Computed values

1. orthorhombic ScTi$_2$B$_4$ [Immm]: r²SCAN density of electronic states g(E) within roughly 0.2 eV on either side of the Fermi level 0.415 states/eV per atom
2. hexagonal V$_4$C$_2$SSe [P$\bar{6}$m2]: HSE03+SOC density of electronic states g(E) within roughly 0.2 eV on either side of the Fermi level 0.216 states/eV per atom
3. orthorhombic TaPd$_2$ [Immm], ε = -2.25% along [001], all other strain components zero: HISS density of electronic states g(E) within roughly 0.2 eV on either side of the Fermi level 0.414 states/eV per atom, average Fermi velocity 5.855 10⁵ m/s, energy relative to the unstrained structure 9.842 meV/atom, applied uniaxial stress (σ > 0 for tension) -9.315 GPa
4. rhombohedral SrNiCuSi [R3m], fixed SrNiCuGa cell: r2SCAN-L density of electronic states g(E) within roughly 0.2 eV on either side of the Fermi level 0.515 states/eV per atom, average Fermi velocity 4.994 10⁵ m/s